{"compound": "(112̄0)-oriented Ba₂N surface", "space_group": "No. 166", "system": "9.9 Å film", "method": "r2SCAN", "density of states within about 0.2 eV of the Fermi energy [states/eV per atom]": 0.405}
{"compound": "MgZn₂O₃", "space_group": "No. 40", "method": "LDA", "remark": "doubtful: it includes the strain energy of another functional's geometry", "ΔH_mix relative to MgO (Pm3̄n) and ZnO (Pm3̄n) [meV/atom]": -5.395}
{"compound": "spinel Fe₂MnO₄", "space_group": "No. 227", "method": "r2SCAN", "remark": "not the ground state", "density of states within about 0.4 eV of the Fermi energy [states/eV per atom]": 0.675, "spin polarization near EF [%]": -3.15, "maximum local spin moment [μB]": 4.240, "experiment": "ordered moment = 4.6 μB (spinel, for Mn, 4.2 K, tetrahedral A-site average, about 81% Mn, rest Fe, neutron diffraction)"}
{"compound": "Al3PAsSb", "space_group": "Imm2", "system": "(010) surface, 6.2 Å film", "method": "HSE06", "valence band maximum below the vacuum level [eV]": 5.35}
{"compound": "MoSSe", "space_group": "No. 8", "system": "vanadium replacing Mo (next to 2 S and 4 Se), 1 in 8", "method": "PBE+D3(BJ)", "remark": "doubtful", "total spin moment ms of the cell [μB]": 0.100, "maximum local spin moment [μB]": 0.034}
{"compound": "(100)-oriented Ga₄AlP₂As₃ surface", "space_group": "No. 119", "system": "5.9 Å film", "method": "PBEsol", "valence band maximum below the vacuum level [eV]": 5.20}
{"compound": "ordered PbTe₀.₅S₀.₅", "space_group": "No. 166", "system": "Se_{S} defect, under -1.5% of biaxial strain in the (0001) plane ({111} on the underlying cubic axes), 25% Se", "method": "GLLB-SC", "theoretical max. energy gap near EF [eV]": 0.903, "theoretical gap between the highest occupied and lowest unoccupied levels [eV]": 0.903}
{"compound": "rock-salt ScN", "space_group": "No. 225", "system": "Hf_{Sc} defect, 1 in 16", "method": "LDA", "density of states within about 0.4 eV of the Fermi energy [states/eV per atom]": 0.069}
{"compound": "(112̄0)-oriented hcp Re surface", "space_group": "No. 194", "system": "6.9 Å film", "method": "PBEsol", "work function [eV]": 4.71, "experiment": "work function = 5.08 eV (single crystal, (11-20) face, clean surface, field emission)"}
{"compound": "Pb₃SnTi₂O₉", "space_group": "No. 1", "system": "neutral V_{Pb} defect (3-fold site), 45-atom cell, from the pure elements", "method": "r2SCAN", "formation energy E_f [eV]": 4.50}
{"compound": "tetragonal FeTe", "space_group": "P4/nmm", "method": "LDA", "density of states within about 0.4 eV of the Fermi energy [states/eV per atom]": 0.690, "spin polarization near EF [%]": 16.00, "maximum local spin moment [μB]": 2.366, "experiment": "ordered moment = 2 μB (for Fe)"}
{"compound": "NbW₂S₃Se₃", "system": "2D slab", "method": "GFN1-xTB (tight binding)", "density of states within about 0.4 eV of the Fermi energy [states/eV per atom]": 0.446}
{"compound": "zinc-blende GaN", "space_group": "F-43m", "system": "(110) surface, 9.7 Å film", "method": "HSE06@PBE", "valence band maximum below the vacuum level [eV]": 6.64, "experiment": "GaN (P63mc): ionisation energy = 7.5 eV (p-type; sum of electron affinity and band gap)"}
{"compound": "(100)-oriented Co₂NiSi₆ surface", "space_group": "No. 139", "system": "3.8 Å film", "method": "PET-OMAD-S (machine-learned potential)", "surface energy σ [J m⁻²]": 1.79}
{"compound": "BaPbAlTaO₆", "space_group": "No. 216", "method": "PBE", "orientationally averaged effective hole mass (harmonic average) [m₀]": 0.882}
{"compound": "InSi₂TaO₈", "space_group": "No. 119", "system": "neutral V_{Si} defect (site 2 of 2), 36-atom cell", "method": "PBE", "theoretical max. energy gap near EF [eV]": 3.152, "theoretical gap between the highest occupied and lowest unoccupied levels [eV]": 0.000}
{"compound": "Pb3C2Ge", "space_group": "P3m1", "system": "(11-20) surface, 6.0 Å film", "method": "PBE", "electron affinity χ [eV]": 3.51}
{"compound": "SnGeO4", "space_group": "Cmmm", "system": "(010) surface, 16.4 Å film", "method": "r2SCAN", "theoretical direct gap Eg,dir [eV]": 1.412}
{"compound": "(110)-oriented chalcopyrite CuGaSe₂ surface", "space_group": "No. 122", "system": "7.9 Å film", "method": "PBEsol", "valence band maximum below the vacuum level [eV]": 5.18}
{"compound": "ordered Hf₀.₅Zr₀.₅O₂", "space_group": "No. 7", "method": "PBE", "average distance between Hf and its 7 nearest neighbours [angstrom]": 2.164}
{"compound": "Al₃GaAs₂Sb₂", "space_group": "No. 156", "method": "r2SCAN", "average electron effective mass [m₀]": 0.11}
{"compound": "(010)-oriented SnGe₂ surface", "space_group": "No. 44", "system": "12.8 Å film, hydrogen-capped", "method": "PBE+D3", "remark": "doubtful: the gap is so narrow that the bands may be crossed or inverted", "theoretical direct gap Eg,dir [eV]": 0.083}
{"compound": "(112̄0)-oriented ordered Ga₀.₅Al₀.₅N surface", "space_group": "No. 156", "system": "9.4 Å film", "method": "SCAN", "remark": "doubtful: it includes the strain energy of another functional's geometry", "surface energy σ [J m⁻²]": 2.24}
{"compound": "(101̄0)-oriented wurtzite GaAs surface", "system": "3.5 Å film", "method": "SevenNet-l3i5 (machine-learned potential)", "surface energy σ [J m⁻²]": 0.39, "experiment": "GaAs (zinc-blende, F-43m): surface energy = 0.86 J/m² ((110) face)"}
{"compound": "normal spinel Mg₂SnO₄", "method": "PBE+D3(BJ)", "E_f [eV/atom]": -2.38}
{"compound": "(110)-oriented VPdNi surface", "space_group": "No. 44", "system": "8.6 Å film", "method": "PBE", "mean NN distance [angstrom]": 2.474, "geometric slab thickness excluding atomic radii [angstrom]": 6.531, "shortest interatomic contact [angstrom]": 2.417}
{"compound": "(112̄0)-oriented MgCd₂O₃ surface", "space_group": "No. 156", "system": "3.5 Å film", "method": "PET-MAD-S 1.6+D3(BJ) (machine-learned potential)", "surface energy σ [J m⁻²]": 0.97}
{"compound": "In2Al3N5", "space_group": "R-3m", "system": "neutral N vacancy (site 1 of 3), 40-atom cell, from the pure elements", "method": "PBE", "formation energy E_f [eV]": 2.65}
{"compound": "TiCrAlC", "space_group": "P-3m1", "system": "(10-10) surface, 12.8 Å film", "method": "PBE", "remark": "doubtful", "density of states within about 0.2 eV of the Fermi energy [states/eV per atom]": 0.818}
{"compound": "Cr3Si-type Mo₃Al", "system": "Mn_{Al} defect, 12.5% Mn", "method": "PBE", "a-axis lattice constant [angstrom]": 4.968, "⟨d⟩ from the doped site to its 12 NNs [angstrom]": 2.764, "volume change per atom [%]": -0.079}
{"compound": "Si₃GeSn₂", "space_group": "No. 44", "method": "MACE-MPA-0 (machine-learned potential)", "ΘD (elastic) [K]": 282.8}
{"compound": "NbWAl₆", "space_group": "No. 65", "system": "Zn_{Al} defect (site 1 of 3), 1 in 24", "method": "PBEsol", "density of states within about 0.4 eV of the Fermi energy [states/eV per atom]": 0.276}